According to r²SCAN, NbAs2 (space group C2/m) has a mean Nb–neighbor distance (11 nearest neighbors) of 2.867 angstrom.